Simulation summary

AlHgY₂ (P4/mmm, no. 123) by DFT (PBEsol) → cell volume per atom 23.7 A^3/atom
Ir₅Ni (Cmmm, no. 65) by PET-OMAD-S (machine-learned potential) → cell volume per atom 13.6 A^3/atom
Ta₃B₂ (P4/mbm, no. 127) by OFR2 → cell volume per atom 12.5 A^3/atom
Al₂Ga₄PSb₅ (R3, no. 146) by hybrid DFT (HSE06) → cell volume per atom 27.4 A^3/atom